Crystal  Symmetry  Functional  Result
Ni6CuAl5  Immm  r2SCAN  imaginary part of the dielectric constant due to interband transitions at 0.5 eV 42; imaginary part of the dielectric constant due to interband transitions at 0.75 eV 10; imaginary part of the dielectric constant due to interband transitions at 1 eV 7.3; imaginary part of the dielectric constant due to interband transitions at 1.25 eV 7.7; imaginary part of the dielectric constant due to interband transitions at 1.5 eV 7.9; imaginary part of the dielectric constant due to interband transitions at 2 eV 9.1
orthorhombic Ga3Au2Y3  Cmcm  r2SCAN  imaginary part of the dielectric constant due to interband transitions at 3 eV 10; imaginary part of the dielectric constant due to interband transitions at 5 eV 8.8
orthorhombic Ag4S2F  Cmcm  r2SCAN  imaginary part of the dielectric constant due to interband transitions at 3 eV 4.1; imaginary part of the dielectric constant due to interband transitions at 5 eV 5.8
tetragonal Ga5Mn2Ta  I4/mmm  r2SCAN  imaginary part of the dielectric constant due to interband transitions at 0.5 eV 40; imaginary part of the dielectric constant due to interband transitions at 0.75 eV 41; imaginary part of the dielectric constant due to interband transitions at 1 eV 33; imaginary part of the dielectric constant due to interband transitions at 1.25 eV 27; imaginary part of the dielectric constant due to interband transitions at 1.5 eV 27; imaginary part of the dielectric constant due to interband transitions at 2 eV 26
orthorhombic Zn12Pt7  Pbam  r2SCAN  imaginary part of the dielectric constant due to interband transitions at 3 eV 9.1; imaginary part of the dielectric constant due to interband transitions at 5 eV 9.3
tetragonal Ga2La3Ge3  I4cm  r2SCAN  imaginary part of the dielectric constant due to interband transitions at 0.5 eV 42; imaginary part of the dielectric constant due to interband transitions at 0.75 eV 33; imaginary part of the dielectric constant due to interband transitions at 1 eV 36; imaginary part of the dielectric constant due to interband transitions at 1.25 eV 35; imaginary part of the dielectric constant due to interband transitions at 1.5 eV 28; imaginary part of the dielectric constant due to interband transitions at 2 eV 19
orthorhombic In2Pd8P  Immm  r2SCAN  imaginary part of the dielectric constant due to interband transitions at 3 eV 10; imaginary part of the dielectric constant due to interband transitions at 5 eV 5.9
monoclinic Sn5Ga2Ca4  P2/m  r2SCAN  imaginary part of the dielectric constant due to interband transitions at 3 eV 12; imaginary part of the dielectric constant due to interband transitions at 5 eV 6.1
tetragonal In3PdSr  I4mm  r2SCAN  imaginary part of the dielectric constant due to interband transitions at 3 eV 11; imaginary part of the dielectric constant due to interband transitions at 5 eV 4.4
orthorhombic AgMg3  Pmmn  r2SCAN  imaginary part of the dielectric constant due to interband transitions at 0.5 eV 32; imaginary part of the dielectric constant due to interband transitions at 0.75 eV 14; imaginary part of the dielectric constant due to interband transitions at 1 eV 15; imaginary part of the dielectric constant due to interband transitions at 1.25 eV 26; imaginary part of the dielectric constant due to interband transitions at 1.5 eV 56; imaginary part of the dielectric constant due to interband transitions at 2 eV 20
trigonal Sn2In7  P-31m  r2SCAN  imaginary part of the dielectric constant due to interband transitions at 0.5 eV 130; imaginary part of the dielectric constant due to interband transitions at 0.75 eV 51; imaginary part of the dielectric constant due to interband transitions at 1 eV 31; imaginary part of the dielectric constant due to interband transitions at 1.25 eV 31; imaginary part of the dielectric constant due to interband transitions at 1.5 eV 35; imaginary part of the dielectric constant due to interband transitions at 2 eV 17
Ni2PdSe6  C2/m  r2SCAN+rVV10  imaginary part of the dielectric constant due to interband transitions at 0.5 eV 50; imaginary part of the dielectric constant due to interband transitions at 0.75 eV 43; imaginary part of the dielectric constant due to interband transitions at 1 eV 38; imaginary part of the dielectric constant due to interband transitions at 1.25 eV 36; imaginary part of the dielectric constant due to interband transitions at 1.5 eV 32; imaginary part of the dielectric constant due to interband transitions at 2 eV 24
CaMg5Ag2  Immm  r2SCAN  imaginary part of the dielectric constant due to interband transitions at 3 eV 4.0; imaginary part of the dielectric constant due to interband transitions at 5 eV 1.3
tetragonal Rh2ZrSi2  I4/mmm  r2SCAN  imaginary part of the dielectric constant due to interband transitions at 3 eV 12; imaginary part of the dielectric constant due to interband transitions at 5 eV 9.1
YPdZn  Pnma  r2SCAN  imaginary part of the dielectric constant due to interband transitions at 0.5 eV 60; imaginary part of the dielectric constant due to interband transitions at 0.75 eV 54; imaginary part of the dielectric constant due to interband transitions at 1 eV 39; imaginary part of the dielectric constant due to interband transitions at 1.25 eV 34; imaginary part of the dielectric constant due to interband transitions at 1.5 eV 23; imaginary part of the dielectric constant due to interband transitions at 2 eV 13
theta-copper dialuminide  I4/mcm  r2SCAN  imaginary part of the dielectric constant due to interband transitions at 0.5 eV 82; imaginary part of the dielectric constant due to interband transitions at 0.75 eV 31; imaginary part of the dielectric constant due to interband transitions at 1 eV 24; imaginary part of the dielectric constant due to interband transitions at 1.25 eV 19; imaginary part of the dielectric constant due to interband transitions at 1.5 eV 25; imaginary part of the dielectric constant due to interband transitions at 2 eV 31
rhombohedral Al2Mo3V3  R32  r2SCAN  imaginary part of the dielectric constant due to interband transitions at 3 eV 24; imaginary part of the dielectric constant due to interband transitions at 5 eV 12
hexagonal Al5Ba5Si  P-6m2  r2SCAN  imaginary part of the dielectric constant due to interband transitions at 0.5 eV 20; imaginary part of the dielectric constant due to interband transitions at 0.75 eV 18; imaginary part of the dielectric constant due to interband transitions at 1 eV 29; imaginary part of the dielectric constant due to interband transitions at 1.25 eV 26; imaginary part of the dielectric constant due to interband transitions at 1.5 eV 18; imaginary part of the dielectric constant due to interband transitions at 2 eV 20
cubic Rh3CaC  Pm-3m  r2SCAN  imaginary part of the dielectric constant due to interband transitions at 3 eV 14; imaginary part of the dielectric constant due to interband transitions at 5 eV 5.8
tetragonal Mo4VTi  P4/mmm  r2SCAN  imaginary part of the dielectric constant due to interband transitions at 0.5 eV 53; imaginary part of the dielectric constant due to interband transitions at 0.75 eV 53; imaginary part of the dielectric constant due to interband transitions at 1 eV 54; imaginary part of the dielectric constant due to interband transitions at 1.25 eV 40; imaginary part of the dielectric constant due to interband transitions at 1.5 eV 35; imaginary part of the dielectric constant due to interband transitions at 2 eV 28
Mg2Ni5Si4  Fmmm  r2SCAN  imaginary part of the dielectric constant due to interband transitions at 3 eV 10; imaginary part of the dielectric constant due to interband transitions at 5 eV 9.4
orthorhombic Ga3Ir2NiZr2Hf  Amm2  r2SCAN  imaginary part of the dielectric constant due to interband transitions at 0.5 eV 34; imaginary part of the dielectric constant due to interband transitions at 0.75 eV 25; imaginary part of the dielectric constant due to interband transitions at 1 eV 24; imaginary part of the dielectric constant due to interband transitions at 1.25 eV 31; imaginary part of the dielectric constant due to interband transitions at 1.5 eV 32; imaginary part of the dielectric constant due to interband transitions at 2 eV 24
orthorhombic PtTaS5  Cmcm  r2SCAN+rVV10  imaginary part of the dielectric constant due to interband transitions at 0.5 eV 7.5; imaginary part of the dielectric constant due to interband transitions at 0.75 eV 19; imaginary part of the dielectric constant due to interband transitions at 1 eV 16; imaginary part of the dielectric constant due to interband transitions at 1.25 eV 14; imaginary part of the dielectric constant due to interband transitions at 1.5 eV 13; imaginary part of the dielectric constant due to interband transitions at 2 eV 7.6
trigonal Fe2NiSr3O9  P-3m1  r2SCAN+U  imaginary part of the dielectric constant due to interband transitions at 0.5 eV 34; imaginary part of the dielectric constant due to interband transitions at 0.75 eV 13; imaginary part of the dielectric constant due to interband transitions at 1 eV 8.2; imaginary part of the dielectric constant due to interband transitions at 1.25 eV 8.0; imaginary part of the dielectric constant due to interband transitions at 1.5 eV 6.3; imaginary part of the dielectric constant due to interband transitions at 2 eV 4.1
tetragonal GaRu3V2  P4/mmm  r2SCAN  imaginary part of the dielectric constant due to interband transitions at 3 eV 30; imaginary part of the dielectric constant due to interband transitions at 5 eV 11
tetragonal InRh4Ca2Ge3  P-4m2  r2SCAN  imaginary part of the dielectric constant due to interband transitions at 3 eV 7.9; imaginary part of the dielectric constant due to interband transitions at 5 eV 6.0
La3Pt2Sn4  C2/m  r2SCAN  imaginary part of the dielectric constant due to interband transitions at 0.5 eV 44; imaginary part of the dielectric constant due to interband transitions at 0.75 eV 33; imaginary part of the dielectric constant due to interband transitions at 1 eV 26; imaginary part of the dielectric constant due to interband transitions at 1.25 eV 19; imaginary part of the dielectric constant due to interband transitions at 1.5 eV 18; imaginary part of the dielectric constant due to interband transitions at 2 eV 15
cubic Ta3MnBa4O12  Im-3m  r2SCAN+U  imaginary part of the dielectric constant due to interband transitions at 0.5 eV 0.51; imaginary part of the dielectric constant due to interband transitions at 0.75 eV 0.00; imaginary part of the dielectric constant due to interband transitions at 1 eV 0.01; imaginary part of the dielectric constant due to interband transitions at 1.25 eV 0.35; imaginary part of the dielectric constant due to interband transitions at 1.5 eV 0.95; imaginary part of the dielectric constant due to interband transitions at 2 eV 0.46
BaRuZnP  P4/nmm  r2SCAN  imaginary part of the dielectric constant due to interband transitions at 3 eV 11; imaginary part of the dielectric constant due to interband transitions at 5 eV 5.2
tetragonal Ga2Ir4NiMg  P4/mmm  r2SCAN  imaginary part of the dielectric constant due to interband transitions at 0.5 eV 19; imaginary part of the dielectric constant due to interband transitions at 0.75 eV 22; imaginary part of the dielectric constant due to interband transitions at 1 eV 28; imaginary part of the dielectric constant due to interband transitions at 1.25 eV 33; imaginary part of the dielectric constant due to interband transitions at 1.5 eV 26; imaginary part of the dielectric constant due to interband transitions at 2 eV 23
La6SnBi  P4/mmm  r2SCAN  imaginary part of the dielectric constant due to interband transitions at 3 eV 14; imaginary part of the dielectric constant due to interband transitions at 5 eV 7.6
hexagonal InTa2C  P63/mmc  r2SCAN  imaginary part of the dielectric constant due to interband transitions at 3 eV 20; imaginary part of the dielectric constant due to interband transitions at 5 eV 11